Simulation summary

| Compound | Symmetry | Functional | V 3d projected DOS at the Fermi level (states/eV per V atom) | Rh 4d projected DOS at the Fermi level (states/eV per Rh atom) | Si 3p projected DOS at the Fermi level (states/eV per Si atom) |
|---|---|---|---|---|---|
| V2Rh5Si | Pbam | r2SCAN | 1.44 | 0.57 | 0.093 |